DFT results

TaN (Fm-3m), under [111] uniaxial tensile stress | PBEsol (remark: not checked against measurements; in r2SCAN the structure is unstable, or nearly so, even before it's strained; another distortion may set in much earlier; earlier instabilities weren't tested) | ε_eng at peak tensile stress: 52.5 %